{"formula": "tetragonal P42/nmc HfO₂ with Si substituting 6.25% of the cations", "case": "+2% biaxial strain relative to the polar phase's (001) plane, lowest-energy orientation for this phase, one Hf₃₀Si₂O₆₄ SQS cell", "xc": "r²SCAN+rVV10", "remark": "the tetragonal cell is distorted, and is tetragonal only on average", "average Bader charge of Si [e]": 3.31, "average Bader charge of Hf [e]": 2.73, "average Bader charge of O [e]": -1.38}